Formula  Space group  Functional  Minimum optical phonon frequency ω_min at the Γ point (imaginary modes negative) [cm⁻¹]
CuAs3O8  #12  SevenNet-0 (machine-learned potential)  59.14